Simulation summary

Cs1 O9 W3 (No. 191) (uniaxial [0001] strain of +1%, laterally clamped) was studied in SevenNet-l3i5 (machine-learned potential), where its strain energy equals 2.083 meV atom⁻¹ and its uniaxial stress σ (positive in tension) equals 4.461 GPa.
GaAlN2 (P3m1) (-2.4% biaxial strain in the (10-10) plane) was studied in PET-MAD-S 1.6 (machine-learned potential), where its cell volume per atom equals 10.5 Å3/atom.